Si [Fd-3m], under a constant hydrostatic tension of 2 GPa, in tension along [111], other stresses relaxed, stress and strain counted from the hydrostatic state; HSE06 on r2SCAN geometries (remark: on a coarse k-mesh that may miss the band edges); E_g at the highest stress reached with r2SCAN 0.00 eV
Ge [No. 227], in biaxial tension in (110), equal strains in the plane, free along its normal; HSE06 on r2SCAN geometries (remark: on a coarse k-mesh that may miss the band edges); E_g at the highest stress reached with r2SCAN 0.00 eV
AlN [No. 186], ordered alloy with C on 1 of 8 N sites, wurtzite structure, neutral Al8N7C cell of symmetry Cm, in shear on (10-10) along [-12-10], other stresses relaxed; r²SCAN (remark: the cell distorts with no load, and only one orientation of that was followed; on a k-mesh that may miss the band edges); calculated band gap at 17.5% shear strain (highest occupied to lowest unoccupied level, zero if the dopant adds carriers) 0.14 eV; calculated band gap at 21% shear strain (highest occupied to lowest unoccupied level, zero if the dopant adds carriers) 0.00 eV; calculated band gap at 22.8% shear strain (highest occupied to lowest unoccupied level, zero if the dopant adds carriers) 0.00 eV; calculated band gap at 24.5% shear strain (highest occupied to lowest unoccupied level, zero if the dopant adds carriers) 0.00 eV
CdTe [No. 216], in shear on (111) along [11-2], other stresses relaxed; HSE06 on r2SCAN geometries (remark: on a coarse k-mesh that may miss the band edges); E_g at the highest stress reached with r2SCAN 0.53 eV
Σ3 [11̄0] (221̄)/(001) ATGB in rocksalt MgO; HSE06 (remark: from thin grains and few k-points, so it can be tenths of an eV off; the two grains' band edges are offset, which narrows the gap); calculated forbidden gap 4.59 eV; highest occupied level minus bulk valence band maximum -0.05 eV; lowest empty level referenced to the bulk CBM -1.25 eV
HfO₂ [No. 14], baddeleyite structure, axes a < b < c, β = 100°, in compression along [100], other stresses relaxed; HSE06 on r2SCAN geometries (remark: on a coarse k-mesh that may miss the band edges); E_g at the highest stress reached with r2SCAN 4.94 eV
GaN [P63mc], wurtzite structure, in shear on (0001) along [2-1-10], other stresses relaxed; HSE06 on r2SCAN geometries (remark: on a coarse k-mesh that may miss the band edges); E_g at the highest stress reached with r2SCAN 2.03 eV
C [No. 227], in shear on (111) along [1-10], other stresses relaxed; HSE06 on r2SCAN geometries (remark: on a coarse k-mesh that may miss the band edges); E_g at the highest stress reached with r2SCAN 0.00 eV